Calculated properties

Compound; Case; Functional; Remark; Adsorption energy (negative if bound) [eV]
HCHO(ads) on Ru(0001) with an initial EtCp coverage of 1.9 per nm²; 1.59 nm² cell; optB88-vdW//rev-vdW-DF2; the same calculation in rev-vdW-DF2 missed its lab check on clean surfaces; -1.35
MoCp(CO)2(NO) adsorbed on Mo(110) precovered with 1.7 (Cp) per nm²; 1.75 nm² cell; RPBE//rev-vdW-DF2; "the same calculation in rev-vdW-DF2 missed its lab check on clean surfaces; an adsorbed state may be short-lived; it may split as it lands"; -3.28